We ran PBEsol + Landauer transport on Ta segregated at the fcc Ir Σ5 (210)[001] symmetric tilt GB (substituting for Ir, 1.21 solute atoms per nm²) (remark: the same calculation in r2SCAN missed its lab check on pure metals' clean boundaries; may not be converged) and found that its solute-induced increase in specific grain boundary resistance is 0.073 fΩ m², its specific resistance is 0.521 fΩ m², its mean reflection coefficient for electrons is 51.8 % and its area-normalized Landauer conductance is 0.9951 ×10¹⁵ S/m².
We ran HSE06 on r2SCAN geometries on an O atom (bonded to 1 In and 2 Ga; to 1 In and 3 Ga without the defect; 2.19 Å from the defect) at an O vacancy (charge +2; the missing O was bonded to 1 In and 2 Ga; nearest metals Ga at 2.0 Å, In at 2.4 Å, Ga at 2.5 Å, Ga at 3.4 Å and Ga at 3.7 Å) in In-Ga-O in the amorphous phase (In:Ga at. ratio 1:5) (remark: such values missed their lab check; a learned potential made the glass; the structure isn't a minimum in HSE06; includes a lasting rearrangement of the glass) and found that its ¹⁷O QCC (C_Q) is 4.68 MHz.